First-principles data

1. tetragonal Ge3 La1 Ni1(100) surface [I4mm, no. 107], 8.7 Å film: PBEsol+DMFT theoretical E<sub>g</sub> 0.00 eV